Computed values

At the DD-RSH-CAM level, a substitutional tin impurity at the titanium site (SnTi) in tetragonal perovskite BaTiO<sub>3</sub> (remark: the perfect host is probably unstable at 0 K; this charge state isn't settled) shows a shortest Sn–O bond length, q = +1 of 2.03 angstrom, a Sn displacement from the ideal lattice site, charge state +1 of 0.11 angstrom, a shortest Sn–O bond length, q = 0 of 2.03 angstrom and a Sn displacement from the ideal lattice site, charge state 0 of 0.11 angstrom.
At the r2SCAN level, a substitutional tin impurity at the silicon site (SnSi) in sinoite (Si<sub>2</sub>ON<sub>2</sub>) (remark: this charge state isn't settled) shows a shortest Sn–O bond length, q = +1 of 1.95 angstrom and a Sn displacement from the ideal lattice site, charge state +1 of 0.14 angstrom.
According to r2SCAN, Sn on Ti's site in cubic SrTiO3 (Pm-3m) (remark: this charge state isn't settled) has a shortest Sn–O bond length, q = 0 of 2.01 angstrom and a Sn displacement from the ideal lattice site, charge state 0 of 0.00 angstrom.
According to HSE06, a substitutional tin impurity at the zirconium site (SnZr) in tetragonal ZrO<sub>2</sub> (remark: this charge state isn't settled) has a shortest Sn–O bond length, q = +2 of 2.00 angstrom, a Sn displacement from the ideal lattice site, charge state +2 of 0.07 angstrom, a shortest Sn–O bond length, q = 0 of 2.00 angstrom, a Sn displacement from the ideal lattice site, charge state 0 of 0.01 angstrom, a shortest Sn–O bond length, q = -2 of 2.35 angstrom and a Sn displacement from the ideal lattice site, charge state -2 of 0.00 angstrom.
According to r2SCAN, a substitutional tin impurity at the zirconium site (SnZr) in zircon-type ZrSiO<sub>4</sub> (remark: this charge state isn't settled) has a shortest Sn–O bond length, q = +1 of 2.07 angstrom and a Sn displacement from the ideal lattice site, charge state +1 of 0.10 angstrom.
According to DD-RSH-CAM, Sn on Ti's site in anatase TiO2 (I41/amd) has a shortest Sn–O bond length, q = +2 of 1.97 angstrom, a Sn displacement from the ideal lattice site, charge state +2 of 0.13 angstrom, a shortest Sn–O bond length, q = +1 of 2.00 angstrom, a Sn displacement from the ideal lattice site, charge state +1 of 0.01 angstrom, a shortest Sn–O bond length, q = 0 of 2.02 angstrom and a Sn displacement from the ideal lattice site, charge state 0 of 0.00 angstrom.